With PBE, we obtain for a two-dimensional structure of Y4C4IBr3 a mean distance to the nearest neighbour of 2.202 Å, a height between the outermost atoms of 6.879 Å, a lattice constant a of 3.825 Å, a lattice constant b of 7.097 Å, a mean distance from Br to its 3 nearest neighbours of 2.954 Å and a mean distance from I to its 3 nearest neighbours of 3.145 Å.
With WC, we obtain for TaNi3 [Pmmn] a density of states within about 0.2 eV of the Fermi level of 0.609 states/eV per atom.
With PBE, we obtain for the neutral V_Mg defect in MgZn3O4 [Amm2] (32-atom simulation cell) a mean outward shift of the defect site's first shell of neighbours of 0.261 Å and a largest shift of a host atom of 0.355 Å.
With r2SCAN, we obtain for the (11-20) facet of Ga2Al2SbAs3 [R3m] (t_film = 8.3 Å) an electron affinity of 4.00 eV.